Calculated properties

According to GGA-PBEsol, Ba2TiRuO6 [#123] has a near-Fermi-level density of states (DOS, window half-width ≈ 0.2 eV) of 0.369 states/eV per atom, a spin polarisation of the electronic states near the Fermi level of 17.77 % and a maximum site-projected spin moment of 0.379 μ_B.